Simulation summary

tetragonal AgAlSiTe4 (space group I-4, no. 82), (100) surface plane by r²SCAN => E_surf 0.49 J m-2
Zr2Te3 (space group P-31c), (11-23) surface by r²SCAN => E_surf 0.53 J m-2